[vdW-DF-cx] Ti2ZnN (space group P63/mmc, hexagonal): near-Fermi-level density of states (DOS, window half-width ≈ 0.2 eV) = 0.553 states/eV per atom
[HSE] CuS (space group P63/mmc): near-Fermi-level density of states (DOS, window half-width ≈ 0.2 eV) = 0.601 states/eV per atom, mean Fermi speed = 4.422 10⁵ m/s
[HSE] CrRh6Sn (space group P4/mmm, tetragonal): near-Fermi-level density of states (DOS, window half-width ≈ 0.2 eV) = 0.441 states/eV per atom, spin polarization near the Fermi level = 4.89 %, maximum local spin moment = 2.878 Bohr magnetons
[HSE] Ni2CuIn4 (space group R-3m): near-Fermi-level density of states (DOS, window half-width ≈ 0.2 eV) = 0.400 states/eV per atom
[DFT-LDA] SnHg2F6 (space group P-62m, hexagonal): near-Fermi-level density of states (DOS, window half-width ≈ 0.2 eV) = 0.119 states/eV per atom
[r²SCAN] CrNi3 (space group Pmmm), +1% biaxial strain in the (001) plane: near-Fermi-level density of states (DOS, window half-width ≈ 0.2 eV) = 1.105 states/eV per atom, mean Fermi speed = 2.185 10⁵ m/s, spin polarization near the Fermi level = 12.80 %, maximum local spin moment = 2.500 Bohr magnetons, E_strain = 3.855 meV atom⁻¹, average of the two in-plane principal stresses (tension taken as positive) = 3.622 GPa
[BEEF-vdW] Pd3CuO (space group Pm-3m, cubic): near-Fermi-level density of states (DOS, window half-width ≈ 0.2 eV) = 0.623 states/eV per atom
[HSE03] hexagonal close-packed Li: near-Fermi-level density of states (DOS, window half-width ≈ 0.2 eV) = 0.437 states/eV per atom, mean Fermi speed = 8.948 10⁵ m/s, E − E_bcc = -4.75 meV atom⁻¹
[AM05] CaCuO2 (space group P21/m, monoclinic), at a pressure of 2 GPa: near-Fermi-level density of states (DOS, window half-width ≈ 0.2 eV) = 0.257 states/eV per atom
[r²SCAN] TaS2 (space group P42/mnm, tetragonal): near-Fermi-level density of states (DOS, window half-width ≈ 0.2 eV) = 0.447 states/eV per atom
[DFT-LDA] CrFe3Se4 (space group P-43m) (remark: doubtful): near-Fermi-level density of states (DOS, window half-width ≈ 0.2 eV) = 1.189 states/eV per atom, spin polarization near the Fermi level = -73.61 %, maximum local spin moment = 2.625 Bohr magnetons
[HSEsol] Nb4PbC2 (space group R-3m, rhombohedral): near-Fermi-level density of states (DOS, window half-width ≈ 0.2 eV) = 0.527 states/eV per atom
[DFT-LDA] Y2FeC2 (space group C2/m), no spin: near-Fermi-level density of states (DOS, window half-width ≈ 0.2 eV) = 0.829 states/eV per atom
[HSE] ErZrCo2 (space group P4/mmm, tetragonal): near-Fermi-level density of states (DOS, window half-width ≈ 0.2 eV) = 0.423 states/eV per atom, spin polarization near the Fermi level = 19.59 %, maximum local spin moment = 2.713 Bohr magnetons
[DFT-LDA] Zr3Pd3Al2Ga (space group Amm2, orthorhombic): near-Fermi-level density of states (DOS, window half-width ≈ 0.2 eV) = 0.454 states/eV per atom
[GGA-PBEsol] LaAgSbF (space group P4/nmm, tetragonal), same cell size and shape as LaAgAsF: near-Fermi-level density of states (DOS, window half-width ≈ 0.2 eV) = 0.052 states/eV per atom
[DFT-LDA] Mg2AlSi2 (space group Immm, orthorhombic), uniaxially strained by -1.6% along [010]: near-Fermi-level density of states (DOS, window half-width ≈ 0.2 eV) = 0.322 states/eV per atom, E_strain = 2.818 meV atom⁻¹, axial stress under uniaxial loading (tensile positive) = -3.103 GPa
[r²SCAN] NiCuAl (space group Imma, orthorhombic), at a pressure of 1.5 GPa: near-Fermi-level density of states (DOS, window half-width ≈ 0.2 eV) = 0.478 states/eV per atom
[r2SCAN+SOC] C15 ZrCo2 (space group Fd-3m, cubic): near-Fermi-level density of states (DOS, window half-width ≈ 0.2 eV) = 1.220 states/eV per atom
[optB88-vdW] Fe4Ga (space group I4/m, tetragonal): near-Fermi-level density of states (DOS, window half-width ≈ 0.2 eV) = 0.859 states/eV per atom, spin polarization near the Fermi level = -17.66 %, maximum local spin moment = 2.163 Bohr magnetons
[r²SCAN] Ba2PtF6 (space group I4/mmm, tetragonal) (remark: doubtful: a missing or small moment may come from starting with too little spin, or none): near-Fermi-level density of states (DOS, window half-width ≈ 0.2 eV) = 0.118 states/eV per atom
[MGGAC] Ca5Pt4 (space group C2/m, monoclinic) (remark: doubtful): near-Fermi-level density of states (DOS, window half-width ≈ 0.2 eV) = 0.271 states/eV per atom
[OFR2] GeSiC (space group I-4m2, tetragonal), (001) biaxial strain, ε = -1.5%: near-Fermi-level density of states (DOS, window half-width ≈ 0.2 eV) = 0.193 states/eV per atom
[DFT-LDA] Ag (space group Im-3m, cubic), at a pressure of 7.5 GPa: near-Fermi-level density of states (DOS, window half-width ≈ 0.2 eV) = 0.259 states/eV per atom, mean Fermi speed = 14.28 10⁵ m/s